First-principles data

Within PBEsol, Ti2IrCo2PtAl2 in P-4m2 is found to have a spin polarization near the Fermi level of 15.32 % and a maximum atom-resolved spin moment of 1.078 Bohr magnetons.
ScLuB₂O₆ in R-3 was studied in SCAN+rVV10, where its LuBO₃–ScBO₃ mixing energy (R-3c endmembers as reference) equals -2.010 meV per atom.
Mn incorporated on the Ni sublattice (Mn(Ni)) (next to 5 Co, 2 Fe and 5 Ni) in Ni₄Co₃Fe₂ in C2/m (substitution level 1/16) was studied in HSE06 (remark: doubtful: it includes the strain energy of another functional's geometry), where its substitution energy equals 0.15 eV.
A 2D form of Nb₃TeCl₇ in P-3m1 (1-layer-thick film) was studied in r²SCAN+rVV10, where its cleavage energy equals 0.24 J/m2.
Within PBEsol+DMFT, Ir₄Cr in I4/m is found to have a largest persistent d-electron local moment in the paramagnet of 0.717 Bohr magnetons, a largest instantaneous d-shell moment m_inst of 2.176 Bohr magnetons and a mass enhancement m*/m of 1.307.
Within r2SCAN, AlWMo₄ in C2/m is found to have a transverse acoustic velocity vT in polycrystalline form of 3.314 km/s and a Debye temperature from elastic constants of 441.6 K.
Within r2SCAN, VSc₃O₆ in R3 is found to have a mass density of 4.131 g/cm^3, an average nearest-neighbor distance of 2.040 angstrom, an a of 5.273 angstrom, a length of lattice vector c of 14.12 angstrom, an average bond length from V to its 6 closest atoms of 2.037 angstrom and an average bond length from Sc to its 6 closest atoms of 2.131 angstrom.
In₄Mo₂Sc in I4/mmm was studied in MACE-MPA-0 (machine-learned potential), where its E_form equals 0.10 eV/atom.
Ru substituting for Si in Co3Si in P63/mmc (1 in 6) was studied in OFR2 (remark: doubtful: it includes the strain energy of another functional's geometry), where its substitution energy equals 1.82 eV.
Within LDA, the (100) face of AlCu₂LaMg in I-4m2 (4.1 Å slab) (remark: doubtful: it includes the strain energy of another functional's geometry) is found to have a specific surface energy of 1.18 J/m2.
Within SevenNet-0+D3(BJ) (machine-learned potential), CdSr₂TeO₆ in C2/m (remark: without LO-TO splitting) is found to have a highest Γ-point phonon frequency of 698 cm-1.
Within PBEsol, Zn₂Ni₂NbTi in P-3m1 is found to have an E_form of -0.31 eV/atom.
Within PET-OMat-S (machine-learned potential), As substituting for Se (site 1 of 3) in Be2ZnSe3 in Cc (1 in 18) is found to have a substitution energy of 1.70 eV.
The (10-10) face of InHf₅ in P-62m (14.1 Å slab) was studied in r2SCAN, where its WF equals 3.18 eV.
GaIn₂Sb₃ in Imm2 was studied in PBEsol, where its bulk modulus equals 45 GPa.
AlIn₂Zr₃ in P4/mmm was studied in HSE06 (remark: doubtful: it includes the strain energy of another functional's geometry), where its E_form equals -0.45 eV/atom.
Within HSE06, the (010) face of Al₃In₂PAs₄ in Cm (8.2 Å slab) is found to have a specific surface energy of 0.69 J/m2.
Within TM, Te incorporated on the As sublattice (Te(As)) in luzonite Cu₃AsS₄ (substitution level 1/5) (remark: doubtful: it includes the strain energy of another functional's geometry) is found to have a substitution energy of 1.15 eV.
A neutral Rh vacancy (10-fold site) in HfRhSn in P-62c (36-atom cell) was studied in r2SCAN, where its average outward displacement of the defect's nearest neighbors equals -0.009 angstrom and its maximum change in position of a host atom equals 0.138 angstrom.
Se incorporated on the Sb sublattice (Se(Sb)) (site 6 of 7) in Al₃Ga₃InSb₇ in R3m (substitution level 1/28) was studied in r2SCAN, where its theoretical highest occupied to lowest unoccupied eigenvalue gap equals 0.000 eV.
Within HISS, the (11-20) face of Ga₄MgSr in P-6m2 (11.0 Å slab) is found to have a WF of 3.65 eV.
The (110) face of W₂VSi₆ in I4/mmm (6.7 Å slab) was studied in PBEsol, where its specific surface energy equals 2.49 J/m2.
Within HSE06, the (10-10) face of Ga₃PdRh₂Sc₃ in P-62m (6.2 Å slab) is found to have a theoretical band-gap energy of 0.00 eV.
Within LDA, Nb3Se2 in I4/mmm (remark: without LO-TO splitting) is found to have a highest Γ-point phonon frequency of 287 cm-1.
Within r2SCAN, the (11-20) face of Ru in R-3m (4.0 Å slab) is found to have a specific surface energy of 3.28 J/m2.
The (001) surface of Ca3RhSn3 in C2/m (14.2 Å film) was studied in r2SCAN, where its specific surface energy equals 0.74 J/m2.
Co incorporated on the Al sublattice (Co(Al)) in AlCdAgTe₃ in Cm (substitution level 1/6) was studied in HSE06, where its substitution energy equals 1.04 eV.
Within LDA, In incorporated on the Cd sublattice (In(Cd)) (site 2 of 2) in Zn₂Cd₃Mg₃Se₈ in P-4 (substitution level 1/6) is found to have a theoretical maximum bandgap in the neighbourhood of the Fermi energy of 0.950 eV and a theoretical highest occupied to lowest unoccupied eigenvalue gap of 0.000 eV.
Within r²SCAN+SOC, K incorporated on the Sr sublattice (K(Sr)) in ZnSrSb₂ in P4/nmm (substitution level 1/8) is found to have an electronic DOS in a window of about ±0.4 eV centered on the Fermi energy of 0.176 states/eV per atom.
The (10-10) face of Zn₆AuPd₂ in P-62m (19.1 Å slab) was studied in TM (remark: doubtful: it includes the strain energy of another functional's geometry), where its specific surface energy equals 1.59 J/m2.
Within PBEsol, the (100) face of AlGa₂Mn₃ in Cmmm (5.7 Å slab) is found to have a magnetic moment per atom of 1.33 μB/atom.
Pd16TaIn15 in Fm-3m was studied in SOGGA, where its electronic DOS in a window of about ±0.4 eV centered on the Fermi energy equals 0.436 states/eV per atom.